Ti4LiO8 [Cm, #8] (double counting: fixed, kelvin: 600) was studied in r²SCAN+DMFT at 600 K with a fixed double counting, paramagnetic, where its paramagnet's gap by DMFT equals 0.0 eV, its mass enhancement by DMFT equals 1.28 and its paramagnet's largest lasting local moment along one axis by DMFT equals 0.18 μB.
Within PBEsol+DMFT at 600 K, paramagnetic, V3Ca2O8 [C2/m, #12] (double counting: following, kelvin: 600) is found to have a paramagnet's gap by DMFT of 0.5 eV, a paramagnet's largest lasting local moment along one axis by DMFT of 0.99 μB and a largest instantaneous local moment along one axis by DMFT of 1.56 μB.
MnCuSr3O6 [C2/c, #15] (double counting: following, kelvin: 600) was studied in PBEsol+DMFT at 600 K, paramagnetic, where its paramagnet's gap by DMFT equals 2.2 eV, its paramagnet's largest lasting local moment along one axis by DMFT equals 2.98 μB and its largest instantaneous local moment along one axis by DMFT equals 3.18 μB.
NbSr2O4 [I4/mmm, #139] (double counting: following, kelvin: 600) was studied in r²SCAN+DMFT at 600 K, paramagnetic, where its paramagnet's gap by DMFT equals 0.0 eV.